Simulation summary

Within PBEsol, Sn3As4 in P63/m is found to have a crystal density of 4.916 g/cm^3, an average distance from each atom to its closest neighbor of 2.640 Å, an a-axis lattice constant of 10.97 Å, a unit-cell edge length c of 4.253 Å and an average nearest-neighbor distance at the 3-coordinate As site of 2.657 Å.